First-principles data

| Crystal | Symmetry | System | Method | Remark | Result |
|---|---|---|---|---|---|
| HfSi2 | Cmcm | free-standing 0.55 nm thick (001) film, 3 atomic layers, 300 K, current along [1-10] | r²SCAN | not checked against measurements | ballistic conductance per width G/W at -0.2 eV relative to the Fermi level 3.79 G₀/nm; ballistic conductance per width G/W at -0.1 eV relative to the Fermi level 3.73 G₀/nm; ballistic conductance per width G/W at +0.1 eV relative to the Fermi level 4.24 G₀/nm; ballistic conductance per width G/W at +0.2 eV relative to the Fermi level 3.82 G₀/nm |
| single Ge atom adsorbed on a suspended 2H-MoTe2 monolayer | - | - | HSE06 | such values missed their lab check | (2+/+) level relative to the valence band maximum 0.23 eV; (2+/+) level's depth below the conduction band minimum 1.34 eV; charge-state transition energy E(+2/+1) on the absolute vacuum scale -4.99 eV; (+/0) level relative to the valence band maximum 0.60 eV; (+/0) level's depth below the conduction band minimum 0.97 eV; charge-state transition energy E(+1/0) on the absolute vacuum scale -4.61 eV |
| vacancy of In beside an adatom of H in free-standing monolayer InSe | - | - | rev-vdW-DF2 | - | thermodynamically stable charge state with the Fermi level at mid-gap 0.00 e |
| dangling bond of N3≡Ga• type near the Al0.25Ga0.75N(0001)/Al2O3 interface | - | 0.9 Å into the Al0.25Ga0.75N from interface 1, the Ga face, (0001), of Al0.25Ga0.75N against Al2O3, total charge 0, reaction: among the atoms of Ga-F + H2O, a step that breaks Ga-F, O-Al, Al-F and O-H and forms O-H, Al-O and Al-F | HISS | one path at one site in one model; a more direct path may be much lower; the reactants have a lower arrangement; not checked against measurements | forward energy barrier 0.80 eV |
| alpha-cristobalite SiO2 (101) surface carrying 4.9 × 10¹⁴ single silanols/cm² | - | loss peak (mostly the O-H stretch of weakly hydrogen-bonded OH bonded to Si; the higher in wavenumber of 2 such) in the infrared difference spectrum (after less before, reacting groups only, field normal to the surface, 20 cm-1 line width) of the step O-H* + Hf(OMe)4 → O-Hf(OMe)3* + MeOH, 1.6 nm² cell | r2SCAN+rVV10 | not checked against measurements; the product may have lower forms | IIR lost per cell (one line of equal height) 12 km/mol |
| the reaction CoF2* → CoF* + F* on Co/Si-terminated CoSi2(110) | - | - | rev-vdW-DF2 | this method puts whole depositions too far uphill | reaction energy with each species adsorbed separately -0.96 eV |
| nickel disilicide | Fm-3m | diffusion of interstitial C | r²SCAN | not checked against measurements | classical energy barrier to three-dimensional migration (no ZPE) 0.53 eV; activation barrier for 3D migration including zero-point vibrational energy 0.50 eV |
| unfunctionalized GaN(10-10) | - | ordered monolayer of the thiol C2H6S (R-SH → RS* + H*, R = ethyl, H* on a surface anion), 2.43 molecules per nm², 2 per cell | rev-vdW-DF2 | - | average number of bonds to the surface 1.5 per molecule; mean bond length between adsorbate S and surface Ga 2.41 Å |
| am-HfO2 with a surface OH concentration of 6.7 per nm² | - | surface Hf atom (bonded to 6 O and H; 3.8 Å below the adsorbate-free surface's top heavy atom; one of 2 alike) beside intact adsorbed BH3, coverage 0.84 per nm² | PBEsol ΔSCF on r2SCAN+rVV10 geometries | its lab check passed, but had no case like this; one small patch, and a learned potential made the glass; its calibration, in a metal, may not carry over; less sure for a transition metal in a compound | Hf 4f7/2 core-level binding energy (CLBE, from the surface's pre-adsorption vacuum level, aligned to one measured peak) 20.17 eV |
| hydroxylated α-Al2O3(0001) slab carrying 15.3 bridging OH groups per square nanometer of surface | - | C atom (in a molecule with no bond to the surface; bonded to 3 H and C; one of 2 alike) of intact adsorbed Hf(MeCp)2Me(OMe), coverage 0.73 per nm² | PBEsol ΔSCF on r2SCAN+rVV10 geometries | its lab check passed, but had no case like this | C 1s core-level binding energy (CLBE, from the surface's pre-adsorption vacuum level, aligned to one measured peak) 289.45 eV |
| N dangling bond (backed by two Si) with Se in place of the N near the interface of nitrided SiO2 on Si(110) | - | 0.2 Å into the Si from interface 2 | r²SCAN | one site in one model; shallow levels aren't counted | single stable charge state over the full range of EF in the Si gap 0.00 e |
| the aqueous oxidation of the Si-H bond of Si(SiH3)F2-H (a cluster model of silicon) by H2O2 with HF | - | 3 further explicit waters, etchant at 1 mol/L, its parts already together, multistep oxidation | ωB97M-V/SMD//B3LYP-D4 | this method missed its lab check | largest free energy barrier at 25 °C measured from the reactants or any preceding minimum 84.9 kJ/mol; log10 of the pseudo-first-order Eyring rate constant per bond in s⁻¹ at 25 °C and 1 mol/L preassociated etchant -2.1 |
| zirconium diboride | P6/mmm | Au incorporated on the Zr sublattice, rich limits set by the pure elements or spontaneous vacancies, ignoring other compounds | r²SCAN | not checked against measurements; may not be converged with the cell's size | heat of solution of bulk gold at the Zr-rich limit 6.74 eV; heat of solution of bulk gold at the B-rich limit 3.54 eV |
| AlP (F-43m) with Cd replacing 3.12% of the Al atoms (7.6×10²⁰ cm⁻³) | - | periodic array of neutral dopants, at the undoped r2SCAN lattice, no spin-orbit coupling | TASK on r2SCAN geometries | not checked against measurements | EV − EF (undoped host with the same number of holes in jellium) 0.132 eV |
| amorphous gallium zinc oxide with an atomic Ga:Zn ratio of 2:1 | - | O atom (bonded to 2 Ga at 1.78 to 1.81 Å), defect-free, quenched sample 4 | HSE06 on r2SCAN geometries | such values missed their lab check; a learned potential made the glass | oxygen-17 quadrupolar coupling C_Q -4.91 MHz |
| a single Ir adatom on Al(110) | - | - | transition-state theory on r2SCAN+rVV10 | this method missed its lab check on barriers; the adatom is metastable, as it's lower once it enters or rearranges the surface; the prefactor is assumed, and may be tenfold off | hop frequency per pathway in the second easiest direction at 25 °C 7.5e-25 s⁻¹; hop frequency per pathway in the second easiest direction at 100 °C 2.5e-17 s⁻¹; hop frequency per pathway in the second easiest direction at 250 °C 1e-08 s⁻¹; hop frequency per pathway in the second easiest direction at 400 °C 0.00062 s⁻¹ |